Calculated properties

Compound	Symmetry	Case	Theory	Remark	ZPE-uncorrected E_bind(Br_i–vacancy) with attraction taken as positive [eV]	Br–vacancy binding energy (relative to interstitial Br, positive for attraction, with r2SCAN ZPE correction) [eV]
cobalt aluminide	Pm-3m	bromine trapped by the cobalt vacancy, Br next to 8 Al and 6 Co	PBEsol on rescaled r2SCAN geometries	not checked against measurements; run without spin, though r2SCAN would give the crystal moments; the small cell strains the interstitial, raising its energy	5.15	5.17